Computed values

* cassiterite (SnO₂), Ru-for-Sn substitution (Ru(Sn)), charge +1, spin 3/2, about D2h symmetry, nucleus: Ru with 6 O at 1.95 to 1.98 Å, part of the defect and with the most spin: HSE06 (remark: transition-metal guests' couplings missed their lab check; the orbital term is left out, and may be large) ¹⁰¹Ru isotropic hyperfine constant 66.9 MHz, dipolar hyperfine coupling T of ruthenium-101 (A∥ = a_iso + 2T) -1.48 MHz